DFT results

DFT (LDA) gives chromium diselenide (CrSe2) (P-3m1, No. 164) a net moment of 0.7 μB/atom. r2SCAN+D3(BJ)-ATM gives Mg2ZrS4 (C2/m) (remark: doubtful) a mean electron mass of 0.78 m_e. DFT-HSE06 gives CGaOY (P63mc, No. 186) a volume of 14 Å³/atom. DFT (LDA) predicts that As2GeO8Sr (C2/m, No. 12) has an energy of formation of -2.0 eV/atom.